Calculated properties

formula & space group & system & method & remark & result \\
\hline
4H-silicon carbide & P6$_{3}$mc, no. 186 & O-on-C substitution adjacent to a C-site vacancy, hk configuration on the C sublattice, M = 0 μB (q = 0) and 1 μB (q = -1), metastable geometry in the 0 charge state & HSE06 + one-dimensional multiphonon theory & such values missed their lab check badly, and real capture can be far faster & electron capture cross section by direct multiphonon emission at 300 K for the defect in charge state 0 1.4e-15 cm²; electron capture cross section by direct multiphonon emission at 150 K for the defect in charge state 0 2.2e-15 cm²; electron capture cross section by direct multiphonon emission at 450 K for the defect in charge state 0 1.1e-15 cm²; direct multiphonon rate coefficient for electron capture at T = 300 K into the defect with initial charge q = 0 2.8e-08 cm³/s; apparent activation energy for thermally activated electron capture, from σ$_{n}$(T) near 300 K, capture at charge 0 -0.02 eV \\
α-tin monoxide & - & O-site vacancy, N↑ − N↓ equivalent to 1 μB at q = +1 and 0 μB at q = 0 & HISS + one-dimensional multiphonon theory with HSE06 coupling & one charge is never the lowest (negative U); such values missed their lab check badly, and real capture can be far faster & σ$_{p}$(T = 300 K) for direct multiphonon capture of a hole at a defect of charge 0 2.9e-16 cm² \\
tetragonal strontium titanate & I4/mcm, no. 140 & Au-on-Ti substitution, N↑ − N↓ equivalent to 1 μB at q = 0 and 0 μB at q = -1 & HSE06 + one-dimensional multiphonon theory & one charge is never the lowest (negative U); depends on the cell's size; may include a distortion of the host itself; such values missed their lab check badly, and real capture can be far faster & electron capture cross section by direct multiphonon emission at 300 K for the defect in charge state 0 1.3e-15 cm²; electron capture cross section by direct multiphonon emission at 150 K for the defect in charge state 0 1.5e-15 cm²; electron capture cross section by direct multiphonon emission at 450 K for the defect in charge state 0 1.2e-15 cm²; direct multiphonon rate coefficient for electron capture at T = 300 K into the defect with initial charge q = 0 1.5e-08 cm³/s; apparent activation energy for thermally activated electron capture, from σ$_{n}$(T) near 300 K, capture at charge 0 -0.01 eV \\
sapphire (alumina) & - & Ni-on-Al substitution, N↑ − N↓ equivalent to 0 μB at q = +1 and 1 μB at q = 0 & HISS + one-dimensional multiphonon theory with HSE06 coupling & the carrier changes its orbital on the way; other routes probably dominate; such values missed their lab check badly, and real capture can be far faster & σ$_{p}$(T = 300 K) for direct multiphonon capture of a hole at a defect of charge 0 7.7e-18 cm² \\
IGZO (InGaZnO$_{4}$) & P2/m, no. 10 & N-on-O substitution adjacent to a Zn-site vacancy, cation-ordered model, O sublattice site surrounded by 2 Ga + 2 Zn at 1.99 Å on average, spin moment 1 μB at charge +2 and 2 μB at charge +1, higher-energy local minimum at charge +2 & HISS + one-dimensional multiphonon theory with HSE06 coupling & the same atoms are lower as another defect; from an extrapolated curve; other routes probably dominate; such values missed their lab check badly, and real capture can be far faster & electron capture cross section by direct multiphonon emission at 300 K for the defect in charge state +2 8e-16 cm² \\
c-indium oxide & - & Zn-on-In substitution, 6-fold O-coordinated In site, mean distance 2.19 Å, total magnetic moment 2 μB for q = +1 and 1 μB for q = 0 & DD-r²SCAN + one-dimensional multiphonon theory with HSE06 coupling & the same atoms are lower as another defect; from an extrapolated curve; other routes probably dominate; such values missed their lab check badly, and real capture can be far faster & electron capture cross section by direct multiphonon emission at 300 K for the defect in charge state +1 3e-18 cm² \\
low quartz (silica) & - & B-on-Si substitution adjacent to a Ge-on-Si substitution, overall spin moment 1 μB when the defect charge is -2, 0 μB when it is -3, metastable arrangement when it is -2 & r²SCAN + one-dimensional multiphonon theory with HSE06 coupling & it has rearranged away from the named sites; one charge is never the lowest (negative U); the pair isn't bound at some charges; an unsure charge correction; the repulsion is overstated; such values missed their lab check badly, and real capture can be far faster & electron capture cross section by direct multiphonon emission at 300 K for the defect in charge state -2 2.3e-23 cm² \\
monoclinic zirconia & - & Be-on-Zr substitution, N↑ − N↓ equivalent to 1 μB at q = -1 and 0 μB at q = -2 & HISS + one-dimensional multiphonon theory with HSE06 coupling & it has rearranged away from the named sites; one charge is never the lowest (negative U); the host also self-traps holes; from an extrapolated curve; near or past the s-wave limit, so it only shows fast capture; such values missed their lab check badly, and real capture can be far faster & σ$_{p}$(T = 300 K) for direct multiphonon capture of a hole at a defect of charge -2 6.5e-13 cm² \\
anatase titanium dioxide & I4$_{1}$/amd, no. 141 & N-on-O substitution, overall spin moment 2 μB when the defect charge is +3, 1 μB when it is +2, metastable arrangement when it is +2 & HISS + one-dimensional multiphonon theory with HSE06 coupling & one charge is never the lowest (negative U); from an extrapolated curve; such values missed their lab check badly, and real capture can be far faster & electron capture cross section by direct multiphonon emission at 300 K for the defect in charge state +3 2.5e-14 cm² \\
diamond cubic silicon & Fd-3m, no. 227 & substitutional S adjacent to an O interstitial, N↑ − N↓ equivalent to 0 μB at q = +2 and 1 μB at q = +1 & DD-r²SCAN + one-dimensional multiphonon theory with HSE06 coupling & such values missed their lab check badly, and real capture can be far faster & σ$_{p}$(T = 300 K) for direct multiphonon capture of a hole at a defect of charge +1 1.2e-16 cm² \\
α-gallium nitride & - & Be-on-Ga substitution adjacent to a Ga-site vacancy, overall spin moment 1 μB when the defect charge is +1, 0 μB when it is 0, metastable arrangement when it is 0 & r²SCAN + one-dimensional multiphonon theory with HSE06 coupling & the same atoms are lower as another defect; a lower electronic state was found; other routes probably dominate; such values missed their lab check badly, and real capture can be far faster & electron capture cross section by direct multiphonon emission at 300 K for the defect in charge state +1 5.1e-18 cm² \\
HZO (HfZrO$_{4}$) & Pc, no. 7 & Si-on-Hf substitution, N↑ − N↓ equivalent to 1 μB at q = -1 and 0 μB at q = -2 & HISS + one-dimensional multiphonon theory with HSE06 coupling & such values missed their lab check badly, and real capture can be far faster & electron capture cross section by direct multiphonon emission at 300 K for the defect in charge state -1 1.9e-17 cm² \\
zinc-blende GeSi & F-43m, no. 216 & Sb-on-Si substitution adjacent to a Si-site vacancy, ordered alloy, total magnetic moment 1 μB for q = 0 and 2 μB for q = -1 & r²SCAN + one-dimensional multiphonon theory with HSE06 coupling & the same atoms are lower as another defect; the spin is unsure; from an extrapolated curve; other routes probably dominate; such values missed their lab check badly, and real capture can be far faster & electron capture cross section by direct multiphonon emission at 300 K for the defect in charge state 0 4.6e-21 cm²; σ$_{p}$(T = 300 K) for direct multiphonon capture of a hole at a defect of charge -1 3.6e-24 cm² \\
wurtzite AlN & P63mc & S on N's site next to a vacancy of Al, net spin 3 μB at charge +1 and 2 μB at charge 0 & HSE06 + one-dimensional multiphonon theory & the spin is unsure; the carrier changes its orbital on the way; such values missed their lab check badly, and real capture can be far faster & σ$_{p}$(T = 300 K) for direct multiphonon capture of a hole at a defect of charge 0 1.2e-16 cm²; σ$_{p}$(T = 150 K) for direct multiphonon capture of a hole at a defect of charge 0 1.2e-16 cm²; σ$_{p}$(T = 450 K) for direct multiphonon capture of a hole at a defect of charge 0 1.6e-16 cm²; direct multiphonon rate coefficient for hole capture at T = 300 K into the defect with initial charge q = 0 1.1e-09 cm³/s; thermal activation energy of σ$_{p}$ near 300 K, hole capture by the defect in charge state 0 0.01 eV \\
hexagonal La2O3 & P-3m1 & vanadium (V, which isn't a vacancy) on La's site, net spin 2 μB at charge 0 and 3 μB at charge -1 & HSE06 + one-dimensional multiphonon theory & one vibration describes it poorly; from an extrapolated curve; other routes probably dominate; such values missed their lab check badly, and real capture can be far faster & electron capture cross section by direct multiphonon emission at 300 K for the defect in charge state 0 1.8e-18 cm²; electron capture cross section by direct multiphonon emission at 150 K for the defect in charge state 0 7.8e-19 cm²; electron capture cross section by direct multiphonon emission at 450 K for the defect in charge state 0 2.9e-18 cm²; direct multiphonon rate coefficient for electron capture at T = 300 K into the defect with initial charge q = 0 2e-11 cm³/s; apparent activation energy for thermally activated electron capture, from σ$_{n}$(T) near 300 K, capture at charge 0 0.04 eV \\
hafnon (hafnium silicate) & - & vanadium-on-Hf substitution, N↑ − N↓ equivalent to 2 μB at q = -1 and 3 μB at q = -2 & HSE06 + one-dimensional multiphonon theory & from an extrapolated curve; the repulsion is overstated; such values missed their lab check badly, and real capture can be far faster & electron capture cross section by direct multiphonon emission at 300 K for the defect in charge state -1 2.5e-21 cm²; electron capture cross section by direct multiphonon emission at 150 K for the defect in charge state -1 9e-23 cm²; electron capture cross section by direct multiphonon emission at 450 K for the defect in charge state -1 1.5e-20 cm²; direct multiphonon rate coefficient for electron capture at T = 300 K into the defect with initial charge q = -1 1.2e-14 cm³/s; apparent activation energy for thermally activated electron capture, from σ$_{n}$(T) near 300 K, capture at charge -1 0.12 eV \\
B4 zinc oxide & - & N-on-O substitution adjacent to a H interstitial, N↑ − N↓ equivalent to 1 μB at q = +3 and 0 μB at q = +2 & DD-r²SCAN + one-dimensional multiphonon theory with HSE06 coupling & one charge is never the lowest (negative U); the pair isn't bound at some charges; from an extrapolated curve; other routes probably dominate; such values missed their lab check badly, and real capture can be far faster & electron capture cross section by direct multiphonon emission at 300 K for the defect in charge state +3 5.2e-20 cm² \\
zinc-blende ZnSe & F-43m, no. 216 & Cu-on-Zn substitution, N↑ − N↓ equivalent to 1 μB at q = 0 and 0 μB at q = -1 & r²SCAN + one-dimensional multiphonon theory with HSE06 coupling & from an extrapolated curve; other routes probably dominate; such values missed their lab check badly, and real capture can be far faster & σ$_{p}$(T = 300 K) for direct multiphonon capture of a hole at a defect of charge -1 8.7e-17 cm² \\
rutile tin dioxide & P4$_{2}$/mnm, no. 136 & Cd-on-Sn substitution, N↑ − N↓ equivalent to 1 μB at q = -1 and 0 μB at q = -2 & DD-r²SCAN + one-dimensional multiphonon theory with HSE06 coupling & from an extrapolated curve; other routes probably dominate; depends on where the coupling is taken; such values missed their lab check badly, and real capture can be far faster & σ$_{p}$(T = 300 K) for direct multiphonon capture of a hole at a defect of charge -2 3e-23 cm² \\
zinc-blende InP & F-43m & Ag on In's site, net spin 1 μB at charge -1 and 0 μB at charge -2 & HISS + one-dimensional multiphonon theory with HSE06 coupling & from an extrapolated curve; other routes probably dominate; such values missed their lab check badly, and real capture can be far faster & σ$_{p}$(T = 300 K) for direct multiphonon capture of a hole at a defect of charge -2 1.4e-20 cm² \\
germanium-I & - & substitutional N adjacent to substitutional Sn, N↑ − N↓ equivalent to 1 μB at q = 0 and 0 μB at q = -1 & HISS + one-dimensional multiphonon theory with HSE06 coupling & one vibration describes it poorly; from an extrapolated curve; such values missed their lab check badly, and real capture can be far faster & σ$_{p}$(T = 300 K) for direct multiphonon capture of a hole at a defect of charge -1 2.7e-14 cm² \\